According to HSE06, TaNbMo2 (P4/mmm) has a density of states within about 0.2 eV of the Fermi level of 0.603 states/eV per atom and a mean Fermi velocity of 7.019 10⁵ m/s.